compound; system; theory; remark; interaction energy (1.1 Å apart) [eV]; interaction energy (1.2 Å apart) [eV]; interaction energy (1.3 Å apart) [eV]; interaction energy (1.4 Å apart) [eV]; interaction energy (1.5 Å apart) [eV]; interaction energy (1.6 Å apart) [eV]
an isolated pair of neutral S and Rb atoms; lowest electronic state found, relative to the separate atoms; scalar-relativistic r2SCAN; not checked against measurements; 80.96; 53.15; 35.02; 23.32; 15.81; 10.49